DFT results

vdW-DF3-opt1 gives a nanosheet of As3Se4 (space group R-3m) (number of layers: 2) (remark: doubtful) an electronic density of states near the Fermi level (within about 0.2 eV) of 0.380 states/eV per atom.